[ωB97M-V/SMD//B3LYP-D4 with no outer waters and a literature proton hydration energy] acid dissociation equilibrium C7H6N2 ⇌ H⁺ + C7H5N2⁻ in aqueous solution, ligand, in any protonation state: benzimidazole (remark: this method missed its lab check; the method's mean absolute error on like measurements is 3.0 log units): acid ionization constant (pK_a) at 25 °C = 15.2, standard free energy of reaction (ΔG°_r, 25 °C) = 86.6 kJ/mol